| Formula | Method | First-electron thermal trap depth below the CBM [eV] | First-electron lattice relaxation energy E_rel [eV] | U parameter of the defect centre [eV] | Eb [eV] |
|---|---|---|---|---|---|
| three-coordinated vacancy in HfO2 (Δμ(O) = −2.1 eV) | HSE06 hybrid DFT | 2.10 | 1.28 | 0.515 | 0.000 |